| crystal | symmetry | system | theory | remark | A_iso(¹³C) [MHz] | dipolar ¹³C hyperfine coupling constant T (A∥ = a_iso + 2T) [MHz] |
|---|---|---|---|---|---|---|
| 4H-SiC | P63mc | Cl on C's site next to a vacancy of Si, 4H polytype, charge +1, spin 1, on the hexagonal site of Si and the quasi-cubic site of C, about Cs symmetry, nucleus: C with 4 Si at 1.88 to 1.89 Å, 2.96 Å from the atom with the most spin, mean of 2 alike | r2SCAN on HSE06 geometries | in a test radical the isotropic part was over 25% off the all-electron value | 8.12 | 1.76 |